DFT results

DFT (r2SCAN) gives orthorhombic Pb4GaTaO8 [Cmmm] a lattice parameter along the a axis of 5.573 Å, a cell parameter along the b axis of 12.96 Å, a lattice constant c of 5.568 Å, a mass density of 9.970 g cm⁻³, an average nearest-neighbor distance of 2.136 Å and a d_min(Pb–first shell) of 2.418 Å.